Computed values

Within GLLB-SC, GeN$_{8}$Sn$_{5}$ in Pm (remark: doubtful) is found to have a direction-averaged hole mass m$_{h}$ (harmonic mean) of 3.066 m0. Within DFT-PBEsol, YGaAl2O6 in R3 (remark: doubtful) is found to have a direction-averaged hole mass m$_{h}$ (harmonic mean) of 2.207 m0. CaCl$_{8}$Li$_{6}$ in Fm$\bar{3}$m was studied in DFT (LDA), where its direction-averaged hole mass m$_{h}$ (harmonic mean) equals 1.057 m0. In$_{4}$O$_{7}$V$_{2}$ in P$\bar{3}$m1 was studied in DFT (r2SCAN), where its direction-averaged hole mass m$_{h}$ (harmonic mean) equals 0.199 m0.